Sn3Pd4ScBa2 [P-4m2, #115], neutral Sn vacancy (VSn) (4-fold site), 30-atom supercell, elemental reference states by PBEsol -> defect formation energy 3.25 eV
hexagonal lanthanum oxide(10-11) surface [P-3m1, #164], film thickness 8.9 Å by TASK (remark: doubtful: the result may have an error that comes from the set-up or the analysis) -> computed direct gap Eg,dir 1.694 eV; vs measured: La2O3 (C-form, Ia-3): optical gap 5.6 eV (film, onset of strong absorption, UV absorption edge)
SnSr4O6 [R-3c, #167], Ge substitutional on Sn (GeSn), substitution level 1/4 by PBEsol -> computed largest spacing between adjacent energy levels near the Fermi level 3.014 eV, computed energy gap between occupied and unoccupied states 3.014 eV
CuAg7 [P-1, #2], neutral Ag vacancy (VAg) (site 4 of 4), supercell size: 24 atoms by r2SCAN (remark: doubtful: the k-mesh, or the interpolation on it, may be too coarse) -> mean density of states in a window of roughly ±0.4 eV centred on EF 0.243 states/eV per atom
Sn8Co [P31m, #157], neutral interstitial Sn (Sn_{i}), in the cobalt-rich limit, using a cell of 27 atoms by HSE06 (remark: doubtful: it includes the strain energy of another functional's geometry) -> defect formation energy 0.07 eV
Pb4SnSTe4 [Cm], (010) surface, 6.9 Å film by r2SCAN -> E_vac − E_VBM 4.41 eV
Mn5Nb4Zr(101) surface [P4/mmm, #123], film thickness 9.0 Å by r2SCAN -> work function 3.86 eV
chalcopyrite cadmium tin arsenide, O substitutional on As (OAs), 6.25% O-doped by HSE06 -> computed energy gap between occupied and unoccupied states 0.000 eV